Computed values

[r2SCAN] scandium copper boride ScCuB (Cmcm, No. 63): mean Bader basin volume (Sc) = 9.8 Å³, mean Bader basin volume (Cu) = 15.9 Å³, mean Bader basin volume (B) = 11.8 Å³
[r2SCAN] lithium americium ruthenium oxide LiAm2RuO6 (P21/c, No. 14): mean Bader basin volume (Li) = 2.9 Å³, mean Bader basin volume (Am) = 16.3 Å³, mean Bader basin volume (Ru) = 9.8 Å³, mean Bader basin volume (O) = 12.0 Å³
[r2SCAN] Ca-Cu-Zn compound Ca3Cu3Zn (C2/m, No. 12): mean Bader basin volume (Ca) = 15.8 Å³, mean Bader basin volume (Cu) = 28.0 Å³, mean Bader basin volume (Zn) = 21.7 Å³
[r2SCAN+rVV10] CsGeI6La (P312, No. 149): mean Bader basin volume (Cs) = 41.6 Å³, mean Bader basin volume (La) = 23.4 Å³, mean Bader basin volume (Ge) = 19.5 Å³, mean Bader basin volume (I) = 55.4 Å³
[r2SCAN+rVV10] iron aluminum antimonide FeAlSb6 (C2/m, No. 12): mean Bader basin volume (Fe) = 13.7 Å³, mean Bader basin volume (Al) = 9.2 Å³, mean Bader basin volume (Sb) = 30.6 Å³
[r2SCAN] yttrium gold germanide Y2AuGe2 (P4/mbm, No. 127): mean Bader basin volume (Y) = 16.0 Å³, mean Bader basin volume (Au) = 28.3 Å³, mean Bader basin volume (Ge) = 23.2 Å³
[r2SCAN+rVV10] Th(SO4)2·9H2O (P21/m): mean Bader basin volume (Th) = 16.5 Å³, mean Bader basin volume (H) = 1.6 Å³, mean Bader basin volume (S) = 3.5 Å³, mean Bader basin volume (O) = 16.4 Å³
[r2SCAN] K3(CO3)F (R-3c): mean Bader basin volume (K) = 18.9 Å³, mean Bader basin volume (C) = 3.8 Å³, mean Bader basin volume (O) = 17.1 Å³, mean Bader basin volume (F) = 16.0 Å³
[r2SCAN] calcium rhodium platinum nitride Ca2RhPtN (P4/mmm, No. 123): mean Bader basin volume (Ca) = 12.7 Å³, mean Bader basin volume (Rh) = 21.3 Å³, mean Bader basin volume (Pt) = 32.8 Å³, mean Bader basin volume (N) = 12.1 Å³
[r2SCAN] scandium zinc tin nitride Sc4ZnSnN2 (P-6m2, No. 187): mean Bader basin volume (Sc) = 10.8 Å³, mean Bader basin volume (Zn) = 27.2 Å³, mean Bader basin volume (Sn) = 30.4 Å³, mean Bader basin volume (N) = 14.9 Å³
[r2SCAN] V-Ru-Ga compound V5Ru6Ga (Cmmm, No. 65): mean Bader basin volume (V) = 9.2 Å³, mean Bader basin volume (Ru) = 17.2 Å³, mean Bader basin volume (Ga) = 11.1 Å³
[r2SCAN+rVV10] rubidium platinum uranium selenide Rb2Pt3USe6 (Fmmm, No. 69): mean Bader basin volume (Rb) = 27.8 Å³, mean Bader basin volume (Pt) = 23.0 Å³, mean Bader basin volume (U) = 19.6 Å³, mean Bader basin volume (Se) = 30.3 Å³
[r2SCAN] lanthanum vanadium silver nitride La2VAgN (P4/mmm, No. 123): mean Bader basin volume (La) = 23.4 Å³, mean Bader basin volume (V) = 18.9 Å³, mean Bader basin volume (Ag) = 30.7 Å³, mean Bader basin volume (N) = 14.1 Å³
[r2SCAN] LiFeN (Pnma): mean Bader basin volume (Li) = 3.4 Å³, mean Bader basin volume (Fe) = 15.3 Å³, mean Bader basin volume (N) = 15.0 Å³
[r2SCAN] Ir-Ga compound IrGa2 (Pnma, No. 62): mean Bader basin volume (Ir) = 20.4 Å³, mean Bader basin volume (Ga) = 12.3 Å³
[r2SCAN] Y-Zr-Al compound YZr2Al (Cmcm, No. 63): mean Bader basin volume (Y) = 19.2 Å³, mean Bader basin volume (Zr) = 22.2 Å³, mean Bader basin volume (Al) = 34.9 Å³
[r2SCAN] AsCaCuO5 (P212121, No. 19): mean Bader basin volume (Ca) = 12.4 Å³, mean Bader basin volume (Cu) = 8.8 Å³, mean Bader basin volume (As) = 7.6 Å³, mean Bader basin volume (O) = 14.3 Å³
[r2SCAN] Sc-Ag-Zn compound ScAgZn4 (F-43m, No. 216): mean Bader basin volume (Sc) = 11.9 Å³, mean Bader basin volume (Ag) = 20.2 Å³, mean Bader basin volume (Zn) = 15.7 Å³
[r2SCAN] Nb3ZnN (Cmcm): mean Bader basin volume (Nb) = 15.2 Å³, mean Bader basin volume (Zn) = 16.5 Å³, mean Bader basin volume (N) = 10.1 Å³
[r2SCAN] YMgRhPd (F-43m): mean Bader basin volume (Y) = 13.9 Å³, mean Bader basin volume (Mg) = 6.0 Å³, mean Bader basin volume (Rh) = 27.1 Å³, mean Bader basin volume (Pd) = 25.4 Å³
[r2SCAN] MgMnS2 (R3m): mean Bader basin volume (Mg) = 6.3 Å³, mean Bader basin volume (Mn) = 14.2 Å³, mean Bader basin volume (S) = 34.0 Å³
[r2SCAN] Sr-Ca-Zn compound SrCa2Zn4 (Immm, No. 71): mean Bader basin volume (Sr) = 20.3 Å³, mean Bader basin volume (Ca) = 17.2 Å³, mean Bader basin volume (Zn) = 31.4 Å³
[r2SCAN] yttrium ruthenium boride Y2RuB10 (Pbam, No. 55): mean Bader basin volume (Y) = 14.2 Å³, mean Bader basin volume (Ru) = 16.1 Å³, mean Bader basin volume (B) = 9.0 Å³
[r2SCAN+U+rVV10] K3MoCl6 (P21/c): mean Bader basin volume (K) = 21.0 Å³, mean Bader basin volume (Mo) = 14.0 Å³, mean Bader basin volume (Cl) = 31.6 Å³